[DFT (r2SCAN)] Tl3Na [I4/mmm]: E_f = -0.1 eV atom⁻¹
[DFT (r2SCAN)] SnCoU(21-31) surface [P-62m]: γ_surf = 1.2 J/m2